Calculated properties

We ran r2SCAN meta-GGA on a (3 3 1)-oriented surface of D03 Ta$_{3}$W and found that its workfunction is 4.32 eV.
When Y$_{2}$BiSe [P6$_{3}$/mmc] is calculated with r2SCAN meta-GGA, the E$_{form}$ is -1.53 eV per atom.